Task: estimate the HSE06 result for a neutral Ni vacancy (V_Ni) in triclinic AgNiSr3 in #2 (30-atom cell).
Answer: DOS near E_F (about ±0.4 eV) 0.665 states/eV per atom

Task: estimate the vdW-DF2 result for a Lu-for-Ca substitution (Lu_Ca) in rhombohedral TiCaSb2 in #160 (1 in 7) (remark: doubtful: it includes the strain energy of another functional's geometry).
Answer: ΔE_sub 0.67 eV

Task: estimate the LDA result for the (11-20) trigonal WAl2O6 surface in #162 (7.2 Å film) (remark: doubtful: the cell's symmetry or starting geometry may have kept it from a lower structure).
Answer: ionization energy 7.41 eV

Task: estimate the PET-OMat-S (machine-learned potential) result for cubic Al3MnBa in #221.
Answer: volume per atom 21.8 Å³/atom

Q: What does mBEEF give for a neutral Zr vacancy (V_Zr) (8-fold site) in hexagonal Ga3Zr10Sb3 in #189 (32-atom cell)?
A: The DOS near E_F (about ±0.4 eV) is 0.631 states/eV per atom.

Task: estimate the PBEsol result for trigonal InCuPd2 in #156 (remark: without LO-TO splitting).
Answer: ω_max(Γ) 235 cm^-1

Task: estimate the PET-MAD-S 1.6 (machine-learned potential) result for P substituting for Te (site 1 of 2) in Pd13Te3 in Fd-3m (1 in 6).
Answer: ΔE_sub -0.87 eV

Q: What does HSE06 give for trigonal Ga6P3AsSb2 in #156?
A: The calculated largest energy gap near the Fermi level is 0.296 eV and the calculated energy gap between occupied and unoccupied states is 0.296 eV.